First-principles data

Crystal & Space group & Case & Functional & Remark & Result \\
\hline
A15 V3Au & - & Co on the Au site, substitution level 1/8 & AM05 & - & density of states within about 0.4 eV of the Fermi level 1.391 states/eV per atom \\
(10-10)-oriented HfAu2Al surface & P6_3/mmc & film 11.4 angstroms in thickness & r²SCAN & doubtful & density of states within about 0.2 eV of the Fermi level 0.451 states/eV per atom \\
Mo10B5C & P2 & close dopant pair & r²SCAN & - & density of states within about 0.4 eV of the Fermi level 0.508 states/eV per atom \\
KRb3Cl8F4 & I4/mmm & - & HSE06 & - & mean electron mass 0.61 electron masses \\
BaMgS2O8 & R-3 & Se substituting for S, 1 in 8 & r²SCAN & - & lattice constant a 4.920 Å; lattice constant c 22.06 Å; mean distance from the doped site to its 4 nearest neighbours 1.642 Å; change in volume per atom 1.128 % \\
HfV8MoW2 & P3m1 & - & PBEsol & - & volume 14.3 Å³ per atom \\
(010)-oriented LiSeAsS surface & Cm & film 10.6 angstroms in thickness & HSEsol & - & calculated band gap 1.42 eV \\
FePtCu2 & I-4m2 & - & r²SCAN & - & lattice constant a 3.762 Å; lattice constant c 7.227 Å \\
Zr8Cu & I4/mmm & - & MEAM (force field) & - & shear modulus (Hill average) 37.51 GPa; Young's modulus (Hill average) 99.64 GPa; elastic constant C11 161.8 GPa; elastic constant C12 49.73 GPa; elastic constant C13 79.50 GPa; elastic constant C33 129.0 GPa \\
CaPdAlSi2 & I-4m2 & As on the Si site, substitution level 1/18 & r²SCAN+SOC & - & density of states within about 0.4 eV of the Fermi level 0.205 states/eV per atom \\
(100)-oriented LaPtPdGa2 surface & P4/nmm & film 6.5 angstroms in thickness & HSE12s & - & work function 3.76 eV \\
(100)-oriented MnPdNiGa surface & I-4m2 & film 5.7 angstroms in thickness & HSE06 & doubtful: it includes the strain energy of another functional's geometry & surface energy 1.53 J/m² \\
(100)-oriented CaSc2Zn9 surface & C2/m & film 12.8 angstroms in thickness & HISS & - & calculated band gap 0.00 eV \\
Zr2WCr3 & R-3m & - & TM & - & energy of formation 0.00 eV per atom \\
(100)-oriented Mg4CuZn surface & I422 & film 16.4 angstroms in thickness & r²SCAN & doubtful & density of states within about 0.2 eV of the Fermi level 0.404 states/eV per atom \\
Eu2H3Cl & P-3m1 & - & PBEsol+SOC & doubtful & largest spin moment on one atom 6.581 μB; largest orbital moment on one atom, in size 0.121 μB \\